- HgCd₆S₆Se (R3m): DFT (PBEsol) bulk modulus 60 GPa
- Sc2HfN3 (Immm): DFT (PBEsol) bulk modulus 237 GPa
- Sn₂HgMgAs₄ (I4̄): MACE-MPA-0 (machine-learned potential) bulk modulus 46 GPa
- Ag5Si (P-62m): SevenNet-l3i5 (machine-learned potential) bulk modulus 92 GPa
- CuPtY₂ (Amm2): DFT (PBEsol) bulk modulus 93 GPa
- CdCu₂I₄ (P4̄2m): PET-OMat-S (machine-learned potential) bulk modulus 21 GPa
- TiNbRu2 (Fm-3m): DFT-LDA bulk modulus 259 GPa
- AgPdLu₂ (P4/mmm): MACE-MPA-0 (machine-learned potential) bulk modulus 79 GPa